r2SCAN run on Mg2AuZn (Cmcm) finished: interband ε2 (0.5 eV) = 56, interband ε2 (0.75 eV) = 39, interband ε2 (1 eV) = 53, interband ε2 (1.25 eV) = 59, interband ε2 (1.5 eV) = 49, interband ε2 (2 eV) = 24
r2SCAN run on Pt2Pd5La4 (P2/m, monoclinic) finished: interband ε2 (0.5 eV) = 49, interband ε2 (0.75 eV) = 25, interband ε2 (1 eV) = 22, interband ε2 (1.25 eV) = 21, interband ε2 (1.5 eV) = 15, interband ε2 (2 eV) = 14
r2SCAN run on Ru6Sc2BC (Fm-3m, cubic) finished: interband ε2 (0.5 eV) = 67, interband ε2 (0.75 eV) = 29, interband ε2 (1 eV) = 19, interband ε2 (1.25 eV) = 13, interband ε2 (1.5 eV) = 14, interband ε2 (2 eV) = 14
r2SCAN run on Cu4Hf2ScSi4 (Immm, orthorhombic) finished: interband ε2 (0.5 eV) = 48, interband ε2 (0.75 eV) = 23, interband ε2 (1 eV) = 18, interband ε2 (1.25 eV) = 17, interband ε2 (1.5 eV) = 20, interband ε2 (2 eV) = 22
r2SCAN run on Pd15Mg4Y (P4/mmm, tetragonal) finished: interband ε2 (0.5 eV) = 78, interband ε2 (0.75 eV) = 41, interband ε2 (1 eV) = 24, interband ε2 (1.25 eV) = 18, interband ε2 (1.5 eV) = 16, interband ε2 (2 eV) = 17
r2SCAN run on Co2RuInC (P4/mmm) finished: interband ε2 (3 eV) = 11, interband ε2 (5 eV) = 13
r2SCAN+rVV10 run on La6SbAs3Se2 (C2/m, monoclinic) finished: interband ε2 (0.5 eV) = 1.8, interband ε2 (0.75 eV) = 0.69, interband ε2 (1 eV) = 0.47, interband ε2 (1.25 eV) = 0.28, interband ε2 (1.5 eV) = 0.54, interband ε2 (2 eV) = 4.9
r2SCAN run on Nb5Ba2O9 (P4/mmm, tetragonal) finished: interband ε2 (3 eV) = 7.0, interband ε2 (5 eV) = 5.3
r2SCAN run on Ni6La2B (R-3m, rhombohedral) finished: interband ε2 (0.5 eV) = 50, interband ε2 (0.75 eV) = 34, interband ε2 (1 eV) = 35, interband ε2 (1.25 eV) = 30, interband ε2 (1.5 eV) = 26, interband ε2 (2 eV) = 26
r2SCAN+rVV10 run on AuAc4S7 (C2/m, monoclinic) finished: interband ε2 (0.5 eV) = 0.00, interband ε2 (0.75 eV) = 0.00, interband ε2 (1 eV) = 0.00, interband ε2 (1.25 eV) = 0.00, interband ε2 (1.5 eV) = 0.09, interband ε2 (2 eV) = 0.43
r2SCAN run on CaNi6P4 (P-6m2) finished: interband ε2 (3 eV) = 9.6, interband ε2 (5 eV) = 7.4
r2SCAN run on Pd9Sc5Si7 (P-6, hexagonal) finished: interband ε2 (0.5 eV) = 31, interband ε2 (0.75 eV) = 30, interband ε2 (1 eV) = 37, interband ε2 (1.25 eV) = 36, interband ε2 (1.5 eV) = 30, interband ε2 (2 eV) = 22
r2SCAN run on Sn2Mg2Y (P4/mmm, tetragonal) finished: interband ε2 (3 eV) = 12, interband ε2 (5 eV) = 6.5
r2SCAN run on CoU (I213, cubic) finished: interband ε2 (0.5 eV) = 87, interband ε2 (0.75 eV) = 68, interband ε2 (1 eV) = 59, interband ε2 (1.25 eV) = 54, interband ε2 (1.5 eV) = 51, interband ε2 (2 eV) = 44
r2SCAN run on Rh2GeAs (P21/m, monoclinic) finished: interband ε2 (0.5 eV) = 8.3, interband ε2 (0.75 eV) = 12, interband ε2 (1 eV) = 14, interband ε2 (1.25 eV) = 17, interband ε2 (1.5 eV) = 18, interband ε2 (2 eV) = 24
r2SCAN run on Pb3In5 (P4/mmm, tetragonal) finished: interband ε2 (0.5 eV) = 117, interband ε2 (0.75 eV) = 80, interband ε2 (1 eV) = 52, interband ε2 (1.25 eV) = 33, interband ε2 (1.5 eV) = 27, interband ε2 (2 eV) = 20